Calculated properties

Q: What does HSE06 give for Cu₅S (space group C2/m, monoclinic) (remark: doubtful: it relaxed to a cell whose proportions differ from the given one's by over 8%)?
A: The formation energy per atom is 0.04 eV atom⁻¹.

Task: estimate the PET-MAD-S 1.6 (machine-learned potential) result for WRh₃ (space group Pm-3m, cubic).
Answer: formation energy per atom -0.23 eV atom⁻¹

Task: estimate the PBEsol result for Mg3CdHfO6 (space group R3m).
Answer: formation energy per atom -2.32 eV atom⁻¹

Task: estimate the LDA result for Ni₂AgCuAl₆ (space group P3m1, trigonal) (remark: doubtful: it includes the strain energy of another functional's geometry).
Answer: formation energy per atom -0.39 eV atom⁻¹

Task: estimate the r2SCAN+D3(BJ) result for PdTe₂Br₆ (space group P-1, triclinic).
Answer: formation energy per atom -0.56 eV atom⁻¹

Q: What does PBEsol give for Cu2SnSiP4 (space group I-4)?
A: The formation energy per atom is -0.08 eV atom⁻¹.

Task: estimate the r2SCAN result for SnB₂O₃F₂ (space group P31m, trigonal).
Answer: formation energy per atom -2.54 eV atom⁻¹

Q: What does TM give for SrCaFeGeO₆ (space group P4/nmm, tetragonal) (remark: doubtful: it includes the strain energy of another functional's geometry)?
A: The formation energy per atom is -2.24 eV atom⁻¹.

Task: estimate the rVV10 result for Cu₂Sn₃ZnO₆ (space group P4mm, tetragonal).
Answer: formation energy per atom -1.08 eV atom⁻¹

Q: What does PBEsol give for Gd₃In₅O₁₂ (space group Ia-3d, cubic)?
A: The formation energy per atom is -2.28 eV atom⁻¹.

Q: What does PBEsol give for ordered Cd₀.₂₅Mg₀.₅Zn₀.₂₅S (space group P3m1, trigonal) (P3m1 ordering, 30% unlike pairs)?
A: The formation energy per atom is -1.06 eV atom⁻¹.

Q: What does PET-OMat-S (machine-learned potential) give for Ag₂CuSn₉ (space group C2/m, monoclinic)?
A: The formation energy per atom is 0.08 eV atom⁻¹.

Q: What does r2SCAN give for Ba₂PbTeO₆ (space group C2/m, monoclinic)?
A: The formation energy per atom is -2.17 eV atom⁻¹.

Q: What does LDA give for InSnTe (space group R-3m, rhombohedral)?
A: The formation energy per atom is -0.17 eV atom⁻¹.

Q: What does r2SCAN give for Pb5Se4Te (space group P63/mmc) (remark: doubtful: it includes the strain energy of another functional's geometry)?
A: The formation energy per atom is -0.50 eV atom⁻¹.

Q: What does PET-MAD-S 1.6 (machine-learned potential) give for Na₂TlInCl₄ (space group Imma, orthorhombic)?
A: The formation energy per atom is -1.56 eV atom⁻¹.

Task: estimate the optB88-vdW result for ordered Sn₂.₅Si₀.₅C₂ (space group Cm, monoclinic).
Answer: formation energy per atom 0.72 eV atom⁻¹

Q: What does r2SCAN give for Rh₈Au (space group I4/mmm, tetragonal) (remark: doubtful: it includes the strain energy of another functional's geometry)?
A: The formation energy per atom is 0.08 eV atom⁻¹.

Task: estimate the PBEsol result for Sc₂FeAl₄Ga₂ (space group I4/mmm, tetragonal).
Answer: formation energy per atom -0.47 eV atom⁻¹

Q: What does HSE06 give for MgAgInSe2S (space group P1) (P1 order with 50% unlike pairs)?
A: The formation energy per atom is -0.84 eV atom⁻¹.

Q: What does r2SCAN give for ZnSnSeTe (space group I-4m2, tetragonal) (remark: doubtful: it includes the strain energy of another functional's geometry)?
A: The formation energy per atom is -0.26 eV atom⁻¹.

Q: What does SevenNet-l3i5 (machine-learned potential) give for ordered HgS₀.₅Te₀.₅ (space group Pmc2₁, orthorhombic)?
A: The formation energy per atom is -0.12 eV atom⁻¹.

Q: What does BEEF-vdW give for LiCoC₄O₄ (space group I-4m2, tetragonal) (remark: doubtful: it includes the strain energy of another functional's geometry)?
A: The formation energy per atom is -0.80 eV atom⁻¹.

Task: estimate the r2SCAN result for Sc₃Au₂Al₄ (space group C2/m, monoclinic).
Answer: formation energy per atom -0.70 eV atom⁻¹

Task: estimate the PBEsol result for Mn2Co4SiGe (space group P4/mmm).
Answer: formation energy per atom -0.38 eV atom⁻¹

Task: estimate the LDA result for ordered In₀.₅Al₃.₅NSb₃ (space group Pmm2, orthorhombic) (remark: doubtful: it includes the strain energy of another functional's geometry).
Answer: formation energy per atom -0.15 eV atom⁻¹

Task: estimate the vdW-DF-cx result for RhPdIn₂ (space group Fm-3m, cubic) (remark: doubtful: it includes the strain energy of another functional's geometry).
Answer: formation energy per atom -0.46 eV atom⁻¹

Q: What does SevenNet-l3i5 (machine-learned potential) give for MoNi₅ (space group P-62m, hexagonal)?
A: The formation energy per atom is -0.10 eV atom⁻¹.

Task: estimate the r2SCAN result for WIr₄Ag₃ (space group I4/mmm, tetragonal).
Answer: formation energy per atom 0.34 eV atom⁻¹

Q: What does PET-OMat-S (machine-learned potential) give for dinickel germanide (space group P4/nmm, tetragonal)?
A: The formation energy per atom is -0.27 eV atom⁻¹.
In the lab, Ni2Ge (Pnma) shows a formation enthalpy of -26.3 kcal/mol (298 K).

Task: estimate the RPA@r2SCAN result for Li₃Zn (space group Fm-3m, cubic) (remark: doubtful: it includes the strain energy of another functional's geometry).
Answer: formation energy per atom -0.07 eV atom⁻¹

Q: What does MACE-MPA-0 (machine-learned potential) give for PuO (space group R-3m, rhombohedral) (remark: doubtful)?
A: The formation energy per atom is -2.72 eV atom⁻¹.